monoclinic HfO2, S dopant on an O site, O site with 3 Hf ligands, mean bond length 2.08 Å, net spin moment 1 μB when the charge is +1 and 0 μB when it is 0 / HISS (remark: it has rearranged away from the named sites; one charge is never the lowest (negative U); such barriers missed their lab check, and real ones can be far lower) / electron capture barrier Eb (classical, CCD, initial charge state q = +1): 1.23 eV / Marcus activation energy for electron capture by the defect in charge state +1: 1.89 eV